Computed values

Calculations on a Zn atom (bonded to 4 O; 2.89 Å from the defect) at interstitial H (charge +1; as a hydroxyl; nearest metals Ga at 2.5 Å, Ga at 2.6 Å, In at 2.6 Å, In at 2.7 Å and In at 2.7 Å) in a-InGaZnO4 obtained at a quenching rate of 3 K ps⁻¹ with r2SCAN meta-GGA (remark: not checked against measurements; a learned potential made the glass; without the cell's charged background, about 0.2 eV higher per unit of positive charge; with the core hole its sign may differ) yield an initial-state Zn 1s binding-energy shift (relative to its element's mean in the defect-free film) of -0.25 eV and an initial-state Zn 1s binding-energy shift (relative to the same atom without the defect) of 0.12 eV.
With r2SCAN meta-GGA, we obtain for a Zn atom (bonded to 4 O; to 5 O without the defect; 2.75 Å from the defect) at interstitial H (charge +1; as a hydroxyl; nearest metals Zn at 2.3 Å, Zn at 2.4 Å, Zn at 2.8 Å, In at 2.9 Å and Zn at 2.9 Å) in a-In–Ga–Zn–O with cation ratio In:Ga:Zn = 4:2:3 (remark: not checked against measurements; a learned potential made the glass; without the cell's charged background, about 0.2 eV higher per unit of positive charge; with the core hole its sign may differ) an initial-state Zn 1s binding-energy shift (relative to its element's mean in the defect-free film) of 0.19 eV and an initial-state Zn 1s binding-energy shift (relative to the same atom without the defect) of 0.33 eV.
Calculations on a Zn atom (neighbours O at 1.91, 2.02 and 2.03 Å; H at 1.67 Å; nearest metal Zn at 2.86 Å; 1.67 Å from the defect) at an O vacancy holding two H (charge 0; as two H on metals; the missing O was bonded to 1 Ga and 2 Zn; nearest metals Zn at 1.8 Å, Zn at 1.9 Å, Ga at 2.4 Å, Zn at 3.3 Å and Ga at 3.3 Å) in a-In–Ga–Zn–O with cation ratio In:Ga:Zn = 1:1:4 with r2SCAN meta-GGA (remark: not checked against measurements; a learned potential made the glass; with the core hole its sign may differ) yield an initial-state Zn 1s binding-energy shift (relative to its element's mean in the defect-free film) of 0.69 eV and an initial-state Zn 1s binding-energy shift (relative to the same atom without the defect) of 0.88 eV.
Calculations on a Zn atom (bonded to 4 O; 3.54 Å from the defect) at an O vacancy holding one H (charge -1; as H on metal; the missing O was bonded to 1 In, 1 Ga and 2 Zn; nearest metals Zn at 2.0 Å, Ga at 2.0 Å, In at 2.1 Å, Zn at 2.3 Å and Zn at 3.4 Å) in a-In–Ga–Zn–O with cation ratio In:Ga:Zn = 1:1:2 with r2SCAN meta-GGA (remark: not checked against measurements; a learned potential made the glass; it may ionize in a larger cell; metals trap two of the electrons, and in HSE06 such forms are almost never as stable as charge +1; without the cell's charged background, about 0.2 eV higher per unit of positive charge; with the core hole its sign may differ) yield an initial-state Zn 1s binding-energy shift (relative to its element's mean in the defect-free film) of 0.05 eV and an initial-state Zn 1s binding-energy shift (relative to the same atom without the defect) of 0.35 eV.
With r2SCAN meta-GGA, we obtain for a Zn atom (bonded to 4 O; 3.26 Å from the defect) at interstitial H (charge -1; as a hydroxyl; nearest metals Zn at 2.4 Å, Zn at 2.5 Å, In at 2.7 Å, Zn at 2.9 Å and Zn at 3.3 Å) in a-In–Ga–Zn–O with cation ratio In:Ga:Zn = 5:1:6 (remark: not checked against measurements; a learned potential made the glass; it may ionize in a larger cell; metals trap two of the electrons, and in HSE06 such forms are almost never as stable as charge +1; without the cell's charged background, about 0.2 eV higher per unit of positive charge; with the core hole its sign may differ) an initial-state Zn 1s binding-energy shift (relative to its element's mean in the defect-free film) of 0.26 eV and an initial-state Zn 1s binding-energy shift (relative to the same atom without the defect) of -0.04 eV.
With r2SCAN meta-GGA, we obtain for a Zn atom (bonded to 4 O; 3.82 Å from the defect) at interstitial H (charge -1; as H on metal; nearest metals Zn at 1.7 Å, In at 1.9 Å, Zn at 2.6 Å, Zn at 2.8 Å and Zn at 3.2 Å) in amorphous In-Zn mixed oxide with a molar In-to-Zn ratio of 1:3 (remark: not checked against measurements; a learned potential made the glass; usually not the lowest form at this charge; without the cell's charged background, about 0.2 eV higher per unit of positive charge; with the core hole its sign may differ) an initial-state Zn 1s binding-energy shift (relative to its element's mean in the defect-free film) of -0.28 eV and an initial-state Zn 1s binding-energy shift (relative to the same atom without the defect) of 0.01 eV.
With r2SCAN meta-GGA, we obtain for a Zn atom (bonded to 4 O; 2.78 Å from the defect) at interstitial H (charge -1; as a hydroxyl; nearest metals In at 2.5 Å, In at 2.6 Å, In at 2.7 Å, Zn at 2.8 Å and In at 2.8 Å) in a-In–Ga–Zn–O with cation ratio In:Ga:Zn = 3:1:1 (remark: not checked against measurements; a learned potential made the glass; metals trap two of the electrons, and in HSE06 such forms are almost never as stable as charge +1; includes a lasting rearrangement of the glass; without the cell's charged background, about 0.2 eV higher per unit of positive charge; with the core hole its sign may differ) an initial-state Zn 1s binding-energy shift (relative to its element's mean in the defect-free film) of 0.39 eV and an initial-state Zn 1s binding-energy shift (relative to the same atom without the defect) of 0.12 eV.
Calculations on a Zn atom (bonded to 5 O; 2.72 Å from the defect) at interstitial H (charge -1; as a hydroxyl; nearest metals Zn at 2.4 Å, In at 2.7 Å, Ga at 2.7 Å, Zn at 2.7 Å and In at 2.8 Å) in a-In–Ga–Zn–O with cation ratio In:Ga:Zn = 1:3:2 with r2SCAN meta-GGA (remark: not checked against measurements; a learned potential made the glass; metals trap two of the electrons, and in HSE06 such forms are almost never as stable as charge +1; includes a lasting rearrangement of the glass; without the cell's charged background, about 0.2 eV higher per unit of positive charge; with the core hole its sign may differ) yield an initial-state Zn 1s binding-energy shift (relative to its element's mean in the defect-free film) of -0.59 eV and an initial-state Zn 1s binding-energy shift (relative to the same atom without the defect) of 0.05 eV.